{"formula": "reaction SiClBr₂I(g) → SiBr₂I(g) + Cl(g)", "xc": "PBE0-D3(BJ)//ωB97X-D3(BJ)", "remark": "not checked against measurements", "bond dissociation energy at 0 K [eV]": 4.31}
{"formula": "the gas-phase dissociation HNsBu2 → CH3CH2CH(CH3)NH + CH3CHCH2CH3", "case": "parent molecule: di-sec-butylamine", "xc": "PBE0-D3(BJ)//ωB97X-D3(BJ)", "remark": "not checked against measurements", "bond dissociation energy at 0 K [eV]": 3.24}
{"formula": "reaction CrOCl₂(g) → CrOCl(g) + Cl(g)", "xc": "r2SCAN-D4//ωB97X-D3(BJ)", "remark": "not checked against measurements", "bond dissociation energy at 0 K [eV]": 3.85}
{"formula": "gas-phase dissociation BiPh3 → BiPh2 + Ph", "xc": "ωB97M-V//ωB97X-D3(BJ)", "remark": "not checked against measurements", "bond dissociation energy at 0 K [eV]": 2.69}
{"formula": "bond scission in a free Fe(CO)₂(NO)₂ molecule to form Fe(CO)(NO)₂ and CO", "xc": "B2GP-PLYP-D3(BJ)//ωB97X-D3(BJ)", "remark": "not checked against measurements", "bond dissociation energy at 0 K [eV]": 1.00}
{"formula": "gas-phase dissociation thd → (CH3)3CC(O)CHCO + tBu", "case": "parent molecule: the neutral radical of the 2,2,6,6-tetramethyl-3,5-heptanedionato ligand", "xc": "B2GP-PLYP-D3(BJ)//ωB97X-D3(BJ)", "remark": "not checked against measurements", "bond dissociation energy at 0 K [eV]": 0.74}
{"formula": "reaction CF₃CHO(g) → CF₂CHO(g) + F(g)", "case": "parent molecule: trifluoroacetaldehyde", "xc": "PBE0-D3(BJ)//ωB97X-D3(BJ)", "remark": "not checked against measurements", "bond dissociation energy at 0 K [eV]": 4.59}
{"formula": "gas-phase dissociation SnH3(NEt2) → SnH2(NEt2) + H", "xc": "ωB97M-V//ωB97X-D3(BJ)", "remark": "not checked against measurements", "bond dissociation energy at 0 K [eV]": 3.02}
{"formula": "reaction SiH₃(OH)(g) → SiH₂(OH)(g) + H(g)", "xc": "r2SCAN-D4//ωB97X-D3(BJ)", "remark": "not checked against measurements", "bond dissociation energy at 0 K [eV]": 3.73}
{"formula": "IrF → Ir + F (gas phase)", "xc": "ωB97M-V//ωB97X-D3(BJ)", "remark": "not checked against measurements; includes a large, rough spin-orbit shift", "bond dissociation energy at 0 K [eV]": 4.17}
{"formula": "the gas-phase dissociation IrO2Br → IrO2 + Br", "xc": "ωB97M-V//ωB97X-D3(BJ)", "remark": "not checked against measurements", "bond dissociation energy at 0 K [eV]": 2.79}
{"formula": "reaction GeHF₂(g) → GeHF(g) + F(g)", "xc": "B2GP-PLYP-D3(BJ)//ωB97X-D3(BJ)", "remark": "not checked against measurements", "bond dissociation energy at 0 K [eV]": 3.85}
{"formula": "gas-phase dissociation Mo(CO)5(PMe3) → Mo(CO)5 + PMe3", "xc": "r2SCAN-D4//ωB97X-D3(BJ)", "remark": "not checked against measurements", "bond dissociation energy at 0 K [eV]": 1.98}
{"formula": "the gas-phase dissociation W(C6H6)(CO)3 → W(CO)3 + C6H6", "xc": "PBE0-D3(BJ)//ωB97X-D3(BJ)", "remark": "not checked against measurements", "bond dissociation energy at 0 K [eV]": 3.30}
{"formula": "reaction ZrCl₃I(g) → ZrCl₂I(g) + Cl(g)", "xc": "CCSD(T)//ωB97X-D3(BJ)", "remark": "not checked against measurements", "bond dissociation energy at 0 K [eV]": 4.88}
{"formula": "gas-phase dissociation SiMe2(OtBu) → SiMe2 + OtBu", "xc": "PBE0-D3(BJ)//ωB97X-D3(BJ)", "remark": "not checked against measurements", "bond dissociation energy at 0 K [eV]": 3.82}
{"formula": "gas-phase dissociation BH(NMe2)2 → B(NMe2)2 + H", "xc": "ωB97M-V//ωB97X-D3(BJ)", "remark": "not checked against measurements", "bond dissociation energy at 0 K [eV]": 4.57}
{"formula": "gas-phase dissociation ZnEt2(NMe3) → ZnEt(NMe3) + C2H5", "xc": "B2GP-PLYP-D3(BJ)//ωB97X-D3(BJ)", "remark": "not checked against measurements", "bond dissociation energy at 0 K [eV]": 2.83}
{"formula": "reaction InCl(OH₂)(g) → In(OH₂)(g) + Cl(g)", "xc": "r2SCAN-D4//ωB97X-D3(BJ)", "remark": "not checked against measurements", "bond dissociation energy at 0 K [eV]": 4.67}
{"formula": "OsS → Os + S (gas phase)", "xc": "ωB97M-V//ωB97X-D3(BJ)", "remark": "not checked against measurements; includes a large, rough spin-orbit shift", "bond dissociation energy at 0 K [eV]": 3.86}
{"formula": "reaction POI(g) → PI(g) + O(g)", "xc": "B2GP-PLYP-D3(BJ)//ωB97X-D3(BJ)", "remark": "not checked against measurements", "bond dissociation energy at 0 K [eV]": 6.21}
{"formula": "gas-phase dissociation Cp → C5H4 (SMILES [C]1C=CC=C1) + H", "case": "parent molecule: cyclopentadienyl radical", "xc": "PBE0-D3(BJ)//ωB97X-D3(BJ)", "remark": "not checked against measurements", "bond dissociation energy at 0 K [eV]": 4.70}
{"formula": "the gas-phase dissociation In(CH2tBu)Cl2 → InCl2 + CH2tBu", "xc": "r2SCAN-D4//ωB97X-D3(BJ)", "remark": "not checked against measurements", "bond dissociation energy at 0 K [eV]": 2.38}
{"formula": "bond scission in a free BF(NH₂) molecule to form BF and NH₂", "xc": "r2SCAN-D4//ωB97X-D3(BJ)", "remark": "not checked against measurements", "bond dissociation energy at 0 K [eV]": 3.64}
{"formula": "reaction YI₂(OH)(g) → YI(OH)(g) + I(g)", "xc": "CCSD(T)//ωB97X-D3(BJ)", "remark": "not checked against measurements", "bond dissociation energy at 0 K [eV]": 3.88}
{"formula": "gas-phase dissociation SiCl3(NMe2) → SiCl3 + NMe2", "xc": "PBE0-D3(BJ)//ωB97X-D3(BJ)", "remark": "not checked against measurements", "bond dissociation energy at 0 K [eV]": 3.94}
{"formula": "reaction SiCl₂Br(g) → SiCl₂(g) + Br(g)", "xc": "PBE0-D3(BJ)//ωB97X-D3(BJ)", "remark": "not checked against measurements", "bond dissociation energy at 0 K [eV]": 2.33}
{"formula": "gas-phase dissociation ZnEt(nPr) → ZnEt + nPr", "xc": "CCSD(T)//ωB97X-D3(BJ)", "remark": "not checked against measurements", "bond dissociation energy at 0 K [eV]": 2.99}
{"formula": "gas-phase dissociation WCl5(OiPr) → WCl4(OiPr) + Cl", "xc": "PBE0-D3(BJ)//ωB97X-D3(BJ)", "remark": "not checked against measurements", "bond dissociation energy at 0 K [eV]": 2.36}
{"formula": "gas-phase dissociation LaCl3(SMe2) → LaCl3 + Me2S", "xc": "B2GP-PLYP-D3(BJ)//ωB97X-D3(BJ)", "remark": "not checked against measurements", "bond dissociation energy at 0 K [eV]": 1.24}
{"formula": "gas-phase dissociation SiMe2(NC4H8) → SiMe2 + NC4H8", "case": "ligand: pyrrolidino", "xc": "r2SCAN-D4//ωB97X-D3(BJ)", "remark": "not checked against measurements", "bond dissociation energy at 0 K [eV]": 2.94}
{"formula": "reaction Ga(O)H(g) → GaH(g) + O(g)", "xc": "r2SCAN-D4//ωB97X-D3(BJ)", "remark": "not checked against measurements", "bond dissociation energy at 0 K [eV]": 4.56}